Computed values

crystal & space group & case & method & minimum optical phonon frequency ω_min at the Γ point (imaginary modes negative) [cm-1] \\
\hline
MnP-type PdSi & - & -3% isotropic strain within the (001) plane & GGA-PBEsol & 105.5 \\
ZnAs2Te & R3m & - & rev-vdW-DF2 & 49.10 \\